First-principles data

Compound  Case  Method  Remark  Enthalpy at 298 K relative to the separated reactants [kJ/mol]
reactant complex of the gas-phase abstraction Ir(MeCp)(chd) + Cl → Ir(cyclo[C(CH2)CHCHCHCH])(chd) + HCl  doublet; chd: 1,3-cyclohexadiene  ωB97M-V//ωB97X-D3(BJ)  not checked against measurements  -125.6